{"compound": "silicon-doped ZrO₂ in the polar Pca2_1 phase, Si on 6.25% of cation sites", "system": "zero stress, single Zr₃₀Si₂O₆₄ SQS, homogeneous polarization switching via Pbcm, O ions crossing the cation planes", "method": "r2SCAN+rVV10", "average anion displacement during polarization switching, measured against the cations [angstrom]": 0.835, "effective charge of an anion over its travel [e]": -2.02}
{"compound": "alpha-trisilicon tetranitride", "space_group": "P31c, No. 159", "system": "point defect Crᵢ", "method": "r2SCAN with HSE06 band edges", "remark": "a lower state may be missing", "ZPL (e⁻ capture at q = +2) [eV]": 4.06, "relaxation energy for electron capture in charge state +2 [eV]": 1.03, "⟨ħω⟩ (e⁻ capture, initial q = +2) [meV]": 64, "lower bound on the electron–phonon coupling strength (Huang–Rhys S) for electron capture at defect charge +2": 16.2, "classical energy barrier to non-radiative electron capture by the defect in charge state +2 [eV]": 2.22, "free-to-bound emission linewidth at room temperature (electron capture in charge state +2) [eV]": 0.66}
{"compound": "isolated system of one neutral vanadium atom and one neutral krypton atom", "system": "lowest-energy spin-unrestricted solution found", "method": "scalar-relativistic CCSD(T)", "remark": "unlike r2SCAN's", "net number of unpaired spins at a separation of 1.4 Å": 3, "net number of unpaired spins at a separation of 1.6 Å": 3, "net number of unpaired spins at a separation of 1.8 Å": 3, "net number of unpaired spins at a separation of 2 Å": 3, "net number of unpaired spins at a separation of 2.2 Å": 3, "net number of unpaired spins at a separation of 2.4 Å": 3}
{"compound": "gas-phase reaction PdCp(allyl) + HF → PdCpF + propene", "method": "PBE0-D3(BJ)", "remark": "not checked against measurements; the saddle lies below the separated products; the products need a change of spin; the barrier from the reactants' complex may be much higher", "HTS − ΣH(separated reactants) at 298 K, one step [kJ/mol]": 76.0, "activation entropy at 298 K and 1 bar for a single step, relative to separated reactants [J/(mol K)]": -135}
{"compound": "amorphous Ga-Zn mixed oxide with a molar Ga-to-Zn ratio of 1:1", "system": "O atom (bonded to 2 Ga and 1 Zn; 3.38 Å from the defect) at interstitial H (charge -1; as H on metal; nearest metals Zn at 1.7 Å, Zn at 1.9 Å, Ga at 2.4 Å, Ga at 3.2 Å and Zn at 3.3 Å)", "method": "r2SCAN meta-GGA", "remark": "not checked against measurements; a learned potential made the glass; usually not the lowest form at this charge; without the cell's charged background, about 0.2 eV higher per unit of positive charge; with the core hole its sign may differ", "ΔEB(O 1s, initial state) with respect to the pristine-film O average [eV]": 0.02, "initial-state O 1s core-level binding energy shift relative to the same atom in the defect-free structure [eV]": 0.01}
{"compound": "a-SiO₂ (4.1 OH/nm²)", "system": "SiH3Cl adsorbed, supercell area 1.45 nm², p_gas = 10 Pa", "method": "transition-state theory on optB88-vdW//r2SCAN+rVV10", "remark": "not checked against measurements; one patch of a glass that a learned potential made; the slab has a lower form", "log10 θ_mol,eq (fractional, non-reactive) at 250 °C": -5.3}
{"compound": "chlorinated m-HfO₂(1̄11), terminal Cl 2.3 nm⁻², bridging Cl 6.9 nm⁻²", "system": "etch step *HfCl2 + *O + HF(g) + HF(g) → *HfCl2-F + *O-H + HF(g) (HF splitting its H-F bond over HfCl2 and O, with a second HF as the proton's relay), at a site where one Hf atom starts bonded to O at 1.98, O at 2.03, O at 2.06, O at 2.17, O at 2.31, Cl at 2.42, Cl at 2.73 Å, 1.31 nm² cell", "method": "r2SCAN+rVV10", "remark": "not checked against measurements; includes the strain of a crowded layer", "ΔEco-ads of the two molecules prior to reaction (negative means binding) [eV]": -0.78, "E_rxn, isolated reactants to isolated products [eV]": 0.57, "minimum ΔE_rxn over the sites sampled (separated reactants → separated products) [eV]": -1.27, "ΔE from separated reactants to adsorbed products, prior to desorption [eV]": -0.12}
{"compound": "the gas-phase dissociation Si(tBu)Cl3 → SiCl3 + tBu", "method": "B2GP-PLYP-D3(BJ)//ωB97X-D3(BJ)", "remark": "not checked against measurements", "bond strength (BDE, 0 K) [eV]": 3.64}
{"compound": "an isolated pair of neutral Ni and Ta atoms", "system": "lowest electronic state found, spin-unrestricted", "method": "scalar-relativistic r2SCAN", "total spin squared ⟨S²⟩ at an interatomic distance of 1.4 Å": 3.77, "total spin squared ⟨S²⟩ at an interatomic distance of 1.5 Å": 3.78, "total spin squared ⟨S²⟩ at an interatomic distance of 1.6 Å": 3.78, "total spin squared ⟨S²⟩ at an interatomic distance of 1.8 Å": 3.79, "total spin squared ⟨S²⟩ at an interatomic distance of 2 Å": 3.80}
{"compound": "gaseous Ni(O2CH)⁺", "system": "triplet, cation of: (formato)nickel", "method": "ωB97X-D3(BJ)", "stockholder (Hirshfeld) charge on Ni [e]": 0.97, "Hirshfeld charge on the formato ligand [e]": 0.03, "unpaired spin population on nickel from Hirshfeld analysis": 1.68, "Hirshfeld spin population on the formato ligand": 0.32}
{"compound": "4H-SiC", "space_group": "P63mc", "system": "B on C's site, 4H polytype, charge +1, spin 1, on the quasi-cubic site of C, about Cs symmetry, nucleus: Si with 3 C at 1.87 to 1.88 Å and 1 B at 2.01 Å, 2.01 Å from the atom with the most spin", "method": "r2SCAN on HSE06 geometries", "remark": "the ground state is unsure", "Voronoi atomic spin population ρ [electrons]": 0.064}
{"compound": "gas-phase reaction WO2I → WOI + O", "method": "ωB97M-V//PBE0-D3(BJ)", "remark": "not checked against measurements", "enthalpy of reaction at 298 K [kJ/mol]": 666.0}
{"compound": "CuAu-I ordered GaInAs₂", "space_group": "P4̄m2, No. 115", "system": "point defect Clᵢ, ordered alloy, lowest-energy configuration along the migration path", "method": "r2SCAN meta-GGA", "remark": "a rival form or path lies close; not checked against measurements", "minimum principal component of the elastic dipole tensor, charge state +1, Fermi level at the valence band maximum (positive for expansion) [eV]": 5.5, "second-largest principal value of the elastic dipole tensor Pij at q = +1 with the Fermi level at the valence band edge (positive sign for expansion) [eV]": 6.3, "most positive principal value of the elastic dipole tensor for charge state +1, Fermi level pinned at the VBM (positive for an expansive defect) [eV]": 20.3}
{"compound": "near-interface oxygen vacancy in a-HfO₂/a-In₂O₃", "system": "6.5 Å into the amorphous In2O3 from interface 2, total charge 0, reaction: the O vacancy + H2 → 2 H on its cations", "method": "HSE06 hybrid DFT", "remark": "one path at one site in one model; not checked against measurements", "EIS − E(site⁰) − E(H₂, gas) [eV]": 1.07, "energy of the transition state with respect to the neutral site plus free H₂ [eV]": 1.58, "formation energy of the final state from the neutral site and gas-phase H₂ [eV]": 0.70}
{"compound": "fluorinated α-Al₂O₃(0001), θ(F) = 15.3 nm⁻²", "system": "reaction Al* + 3 F* + 3 HI(g) → Al vacancy + AlI3(g) + 3 HF(g) at a top Al atom (originally bonded to 3 O and 3 F), surface area of 1.37 nm² per cell", "method": "RPBE//r2SCAN+rVV10", "remark": "r2SCAN+rVV10 missed its lab check on which materials etch", "energy change of the overall reaction per etched atom [eV]": 3.27}
{"compound": "coherent interface of C54 TiSi2(001) with Al-terminated α-Al2O3(0001)", "system": "Al₂O₃ strained 0.4% and -0.2% to fit a 1:1 ratio of surface cells at 0.1° rotation, in the setting with a shortest and c longest", "method": "DFT (PBEsol)", "remark": "not checked against measurements; an idealized interface; a lower structure may exist; the interface was relaxed in a higher electronic state; its electronic or magnetic state is unsure", "W_sep for cleavage within the TiSi₂, interfacial TiSi₂ layer left on the interface [J m⁻²]": 2.60}